Computed values

| Crystal | Case | Functional | Remark | Result |
|---|---|---|---|---|
| Cu2O(100) with 5.6×10¹⁴ cm⁻² bridging OH (copper native oxide model) | reaction O-H* + Ru(tmm)(CO)3 → O-Ru(CO)3(tmm·H)* (Ru(tmm)(CO)3 = tricarbonyl(trimethylenemethane)ruthenium) at a full inhibitor layer of bis(dimethylamino)dimethylsilane (bound by SiMe2(NMe2)2 + H* → SiC4H12N* + C2H7N; 1.4 per nm²), 1.43 nm² slab cell, gas phase at 10 Pa | transition-state theory on rev-vdW-DF2//r2SCAN+rVV10 | not checked against measurements; with estimated vibrations | log10 of the first-order rate constant for reaction of the adsorbed species, in s⁻¹, at 250 °C -1.2 |
| NH2/NH-terminated amorphous Si3N4 (4.3 NH2/nm², 4.3 NH/nm²) | reaction N-[C3H7Cl2Si]* + MoCl5 → N-MoCl4* + [C3H7Cl2Si]Cl at a full inhibitor layer of trichloro(propyl)silane (bound by Si(nPr)Cl3 + H* → SiC3H7Cl2* + HCl; 2.6 per nm²), 1.16 nm² slab cell, gas phase at 10 Pa | transition-state theory on HSE06-D3(BJ)//r2SCAN+rVV10 | not checked against measurements; from a constrained structure, not a true saddle; its edge-sharing tetrahedra may be unusually reactive; its electronic state is in doubt; one patch of a glass that a learned potential made; the slab has a lower form; with estimated vibrations | log10 of the first-order rate constant for reaction of the adsorbed species, in s⁻¹, at 400 °C -15.2 |
| bare molybdenum(110) | reaction MoOCl4 → MoOCl3* + Cl* at a full inhibitor layer of aniline (bound by aniline → C6H6N* + ½ H2; 2.6 per nm²), 1.54 nm² slab cell, gas phase at 10 Pa | transition-state theory on optB88-vdW//r2SCAN+rVV10 | not checked against measurements; each molecule is taken to wait as the bound ion; from a constrained structure, not a true saddle; the adsorbed precursor is ionized, so this holds only at about one per cell; the inhibitors move aside, over an unknown barrier; the top may be a constrained point on the way into the layer; with estimated vibrations | log10 of the first-order rate constant for reaction of the adsorbed species, in s⁻¹, at 400 °C -7.1 |
| amorphous HfO2 with 6.7 OH/nm² | reaction Ru(tmm)(CO)3 → Ru(tmm)(CO)2* + CO (Ru(tmm)(CO)3 = tricarbonyl(trimethylenemethane)ruthenium) at a full inhibitor layer of trimethoxy(propyl)silane (bound by Si(nPr)(OMe)3 + H* → SiC5H13O2* + CH4O; 2.5 per nm²), 1.19 nm² slab cell, gas phase at 10 Pa | transition-state theory on rev-vdW-DF2//r2SCAN+rVV10 | not checked against measurements; from a constrained structure, not a true saddle; one patch of a glass that a learned potential made; with estimated vibrations | log10 of the first-order rate constant for reaction of the adsorbed species, in s⁻¹, at 250 °C -36.8 |
| bare Ru(0001) | reaction HfCp(NMe2)3 → Hf(C5H5)(NMe2)2* + NMe2* (HfCp(NMe2)3 = (cyclopentadienyl)tris(dimethylamido)hafnium) at a full inhibitor layer of HCOOH (bound by HCOOH → CHO2* + ½ H2; 7.6 per nm²), 1.57 nm² cell, gas at 10 Pa | transition-state theory on rev-vdW-DF2//r2SCAN+rVV10 | not checked against measurements; a structure isn't fully relaxed; from a constrained structure, not a true saddle; its electronic state is in doubt; the inhibitors move aside, over an unknown barrier; with estimated vibrations | log10 of the first-order rate constant for reaction of the adsorbed species, in s⁻¹, at 250 °C -41.2 |
| amorphous Al2O3 with 7.2 OH per nm² | reaction O-H* + Mo(NtBu)2(NMe2)2 → O-Mo(NtBu)2(NMe2)* + HNMe2 (Mo(NtBu)2(NMe2)2 = bis(tert-butylimido)bis(dimethylamido)molybdenum) at a full inhibitor layer of aniline (bound by aniline + OH* → C6H6N* + H2O; 4.5 per nm²), 1.11 nm² cell, gas at 10 Pa | transition-state theory on optB88-vdW//r2SCAN+rVV10 | not checked against measurements; a surface atom is drawn up, over an unknown barrier; crowded by its periodic images; from a constrained structure, not a true saddle; one patch of a glass that a learned potential made; the slab has a lower form; with estimated vibrations | log10 of the first-order rate constant for reaction of the adsorbed species, in s⁻¹, at 250 °C -93.8 |
| hydroxylated (-111) surface of monoclinic ZrO2, with 4.5 bridging OH groups per nm² | reaction O-H* + MoCl5 → O-MoCl4* + HCl at a full inhibitor layer of butanethiol (bound by BuSH + OH* → C4H9S* + H2O; 3.0 per nm²), less one molecule per cell,, 1.33 nm² slab cell, gas phase at 10 Pa | transition-state theory on rev-vdW-DF2//r2SCAN+rVV10 | not checked against measurements; from a constrained structure, not a true saddle; the true top may be higher; with estimated vibrations | log10 of the first-order rate constant for reaction of the adsorbed species, in s⁻¹, at 400 °C 1.9 |
| amorphous SiO2 with 4.1 OH per nm² | reaction O-[C2H6ClSi]* + HfCl4 → O-HfCl3* + [C2H6ClSi]Cl at a full inhibitor layer of dichlorodimethylsilane (bound by SiMe2Cl2 + H* → SiC2H6Cl* + HCl; 2.8 per nm²), less one molecule per cell,, 1.45 nm² cell, gas at 10 Pa | transition-state theory on HSE06-D3(BJ)//r2SCAN+rVV10 | not checked against measurements; one patch of a glass that a learned potential made; the slab has a lower form; with estimated vibrations | log10 of the first-order rate constant for reaction of the adsorbed species, in s⁻¹, at 250 °C -9.2 |
| bare tungsten(110) | reaction [C2H5S]* + HfCl4 → Cl* + [C2H5S]HfCl3* at a full inhibitor layer of ethanethiol (bound by EtSH → C2H5S* + ½ H2; 6.1 per nm²), less one molecule per cell,, 1.48 nm² slab cell, gas phase at 10 Pa | transition-state theory on rev-vdW-DF2//r2SCAN+rVV10 | not checked against measurements; from a constrained structure, not a true saddle; the top may be a constrained point on the way into the layer; with estimated vibrations | log10 of the first-order rate constant for reaction of the adsorbed species, in s⁻¹, at 250 °C 6.8 |
| clean TiN(100) surface | reaction W(CO)6 → W(CO)5* + CO* at a full inhibitor layer of butanethiol (bound by BuSH → C4H9S* + ½ H2; 5.6 per nm²), 1.78 nm² slab cell, gas phase at 10 Pa | transition-state theory on optB88-vdW//r2SCAN+rVV10 | not checked against measurements; from a constrained structure, not a true saddle; its electronic state is in doubt; the inhibitors move aside, over an unknown barrier; the reference layer relaxed to a lower form; with estimated vibrations | log10 of the first-order rate constant for reaction of the adsorbed species, in s⁻¹, at 250 °C -42.8 |
| bare copper(111) | reaction [C6H5S]* + RuO4 → [C6H5S]ORuO3* at a full inhibitor layer of benzenethiol (bound by PhSH → C6H5S* + ½ H2; 5.4 per nm²), less one molecule per cell,, 1.48 nm² slab cell, gas phase at 10 Pa | transition-state theory on optB88-vdW//r2SCAN+rVV10 | not checked against measurements; from a constrained structure, not a true saddle; the adsorbed precursor is ionized, so this holds only at about one per cell; the rate leaves out the wait in a deeper state, so may be far too fast; the top may be a constrained point on the way into the layer; with estimated vibrations | log10 of the first-order rate constant for reaction of the adsorbed species, in s⁻¹, at 250 °C 3.2 |